Fe₃MnPTe₂Cl₂ in Pc / r²SCAN / heat of formation: -0.62 eV atom⁻¹
Sn₁₂GdSr₂KO₁₆ in P3 / r²SCAN / heat of formation: -1.78 eV atom⁻¹
Al₂NiGeO₆ in R3 / r²SCAN+U / heat of formation: -2.50 eV atom⁻¹
LaTa3W2MoS12 in P21/m / r²SCAN+rVV10 / heat of formation: -1.28 eV atom⁻¹
Zn2Ta2O7 in C2/m / r²SCAN+rVV10 / heat of formation: -2.50 eV atom⁻¹
Ta₃TiS₆ in P6₃22 / r²SCAN+rVV10 / heat of formation: -1.36 eV atom⁻¹
W₄V₅S in Cmcm / r²SCAN / heat of formation: -0.29 eV atom⁻¹
TiInTl₃GeO₁₀ in Pmc2₁ / HSE06 / heat of formation: -1.44 eV atom⁻¹